Nb6S14Si in P1 by r2SCAN+rVV10 → density 4.14 g/cm3, E_hull (compound itself excluded from the hull) 92 meV per atom, atomization energy per atom 5.26 eV/atom
Ta7Nb12N20 in P63/mmc by r²SCAN → density 10.41 g/cm3, E_hull (compound itself excluded from the hull) 41 meV per atom, atomization energy per atom 7.16 eV/atom, electronic DOS g(EF) 0.19 per eV per atom
Er8WMo7O24 in P-1 by r2SCAN+U → density 8.81 g/cm3, E_hull (compound itself excluded from the hull) 34 meV per atom
Fe6Ga2B in P-62m by r²SCAN → density 7.73 g/cm3, E_hull (compound itself excluded from the hull) 21 meV per atom, atomization energy per atom 4.57 eV/atom, electronic DOS g(EF) 0.64 per eV per atom